Task: estimate the GGA-PBEsol result for MnFe3 (P4/mmm).
Answer: total magnetic moment per atom 1.8 μB per atom

Q: What does HSE give for the (110) surface of Nb4Mn5Al (P4/mmm) (4.3 Å film)?
A: The D(E) averaged from about 0.2 eV below to about 0.2 eV above EF is 0.519 states/eV per atom, the spin polarization near the Fermi level is -21.03 % and the highest spin moment of any atom is 3.465 μB.